Computed values

the Zr₂HfN₃(101̄0) surface (space group P3̄m1) (11.1 Å film) was studied in r2SCAN+SOC (remark: doubtful: it includes the strain energy of another functional's geometry), where its surface energy equals 2.5 J/m2. A neutral P vacancy (V_{P}) in PbAu₂P₂ (space group Cmcm) (30-atom cell) was studied in GGA-PBEsol, where its density of states within about 0.4 eV of the Fermi level equals 0.308 states/eV per atom.